First-principles data

1. CuGa3P2S2 in P-4m2: r²SCAN mass density 4.26 g/cm^3, E_compound − E_competing phases 15 meV per atom, cohesive energy 3.74 eV atom⁻¹
2. C8KTa8 in I4/mmm: revTPSS mass density 12.36 g/cm^3, total density of states (TDOS) at EF 0.31 per eV per atom
3. Co2Cs4N7ReV in P-1: r²SCAN mass density 5.38 g/cm^3, E_compound − E_competing phases 102 meV per atom, cohesive energy 4.26 eV atom⁻¹
4. Cd21SSe22 in P-1: HSE mass density 6.62 g/cm^3, E_compound − E_competing phases 181 meV per atom
5. InO6W3 in P-1: r²SCAN mass density 8.54 g/cm^3, E_compound − E_competing phases 166 meV per atom, cohesive energy 6.06 eV atom⁻¹, total density of states (TDOS) at EF 0.16 per eV per atom
6. Al7As14Ga8Ge2Si in Cm: r²SCAN mass density 4.48 g/cm^3, E_compound − E_competing phases 38 meV per atom, cohesive energy 3.57 eV atom⁻¹, total density of states (TDOS) at EF 0.16 per eV per atom
7. Li3Mn3O8 in R-3m: r²SCAN mass density 3.93 g/cm^3, cohesive energy 4.69 eV atom⁻¹, total density of states (TDOS) at EF 0.415 per eV per atom
8. Bi3AsO6 in P-1: r²SCAN mass density 7.33 g/cm^3, cohesive energy 3.97 eV atom⁻¹
9. BiGe15Ni16 in Pm: r²SCAN mass density 8.47 g/cm^3, E_compound − E_competing phases 40 meV per atom, cohesive energy 4.43 eV atom⁻¹, total density of states (TDOS) at EF 0.35 per eV per atom
10. DyO6Tm3 in Ibca: r²SCAN mass density 8.94 g/cm^3, E_compound − E_competing phases 3 meV per atom
11. BaCu2S4Th in C2/m: r²SCAN mass density 5.45 g/cm^3, E_compound − E_competing phases 14 meV per atom, cohesive energy 5.04 eV atom⁻¹
12. pyrite-type cobalt ditelluride: r²SCAN+rVV10 mass density 8.19 g/cm^3, E_compound − E_competing phases 14 meV per atom, cohesive energy 3.51 eV atom⁻¹, total density of states (TDOS) at EF 0.25 per eV per atom; vs lab value: CoTe2 (marcasite, Pnnm): density 8 g/cm³ (from X-ray cell), cohesive energy 3.1 eV per atom (atomization enthalpy at 298 K, emf cell)
13. HgK2Te in Fm-3m: r²SCAN+rVV10 mass density 4.90 g/cm^3, E_compound − E_competing phases 3 meV per atom, cohesive energy 2.17 eV atom⁻¹
14. Al6Pd2Pt in Immm: GGA-PBEsol mass density 6.17 g/cm^3, E_compound − E_competing phases 51 meV per atom, total density of states (TDOS) at EF 0.38 per eV per atom
15. Ba2NiO6Pt in P2_1/m: r²SCAN+U mass density 7.19 g/cm^3
16. B4CdNi6Zn in C2/m: r²SCAN mass density 8.21 g/cm^3, E_compound − E_competing phases 28 meV per atom, cohesive energy 4.84 eV atom⁻¹, total density of states (TDOS) at EF 0.33 per eV per atom
17. CoGe3Ni5 in P6_3/mcm: r²SCAN mass density 9.12 g/cm^3, E_compound − E_competing phases 39 meV per atom, cohesive energy 4.60 eV atom⁻¹, total density of states (TDOS) at EF 0.47 per eV per atom
18. Ac9BaGe2S8 in P4/nmm: r²SCAN mass density 7.09 g/cm^3, E_compound − E_competing phases 2 meV per atom, cohesive energy 5.34 eV atom⁻¹, total density of states (TDOS) at EF 0.35 per eV per atom
19. GaNaSe2 in I4/mcm: r²SCAN+rVV10 mass density 4.60 g/cm^3, E_compound − E_competing phases 10 meV per atom, cohesive energy 3.39 eV atom⁻¹
20. Be11Ga2Pd13 in P4/mmm: r²SCAN mass density 8.90 g/cm^3, E_compound − E_competing phases 22 meV per atom, cohesive energy 4.44 eV atom⁻¹, total density of states (TDOS) at EF 0.40 per eV per atom
21. BeCa7F48Mg16 in Pm: r²SCAN0 mass density 2.87 g/cm^3, E_compound − E_competing phases 67 meV per atom
22. Magnéli phase O15Ti8: r²SCAN mass density 4.28 g/cm^3, E_compound − E_competing phases 3 meV per atom, cohesive energy 6.76 eV atom⁻¹, total density of states (TDOS) at EF 0.24 per eV per atom
23. Sr7CrTa4V4O24 in P-42m: r²SCAN+U mass density 6.68 g/cm^3
24. GeHf2N4 in Fd-3m: r²SCAN mass density 9.48 g/cm^3, cohesive energy 6.29 eV atom⁻¹, total density of states (TDOS) at EF 0.077 per eV per atom
25. RbS4Zr2 in P2_1/m: r²SCAN mass density 3.46 g/cm^3, E_compound − E_competing phases -30 meV per atom, cohesive energy 5.28 eV atom⁻¹, total density of states (TDOS) at EF 0.37 per eV per atom
26. NiPd2Tc3 in P2_1/m: r²SCAN mass density 11.37 g/cm^3, E_compound − E_competing phases 45 meV per atom, cohesive energy 5.32 eV atom⁻¹, total density of states (TDOS) at EF 0.75 per eV per atom
27. GeMg11S4Se8 in R-3m: r²SCAN mass density 3.85 g/cm^3, E_compound − E_competing phases 50 meV per atom, cohesive energy 3.67 eV atom⁻¹
28. GaHf2N in P6_3/mmc: r²SCAN mass density 11.90 g/cm^3, E_compound − E_competing phases 46 meV per atom, cohesive energy 6.30 eV atom⁻¹, total density of states (TDOS) at EF 0.29 per eV per atom
29. MnMo2O4 in Fd-3m: r²SCAN+U mass density 5.88 g/cm^3, E_compound − E_competing phases -41 meV per atom
30. NO4Sc in I4/m: r²SCAN+rVV10 mass density 2.73 g/cm^3, E_compound − E_competing phases 75 meV per atom, cohesive energy 5.14 eV atom⁻¹
31. SrHfTeO6 in P312: r²SCAN mass density 6.12 g/cm^3, E_compound − E_competing phases 14 meV per atom, cohesive energy 5.61 eV atom⁻¹
32. C2Hf3Hg2N2Zr2 in R-3m: r²SCAN mass density 11.86 g/cm^3, E_compound − E_competing phases 20 meV per atom, cohesive energy 6.31 eV atom⁻¹, total density of states (TDOS) at EF 0.20 per eV per atom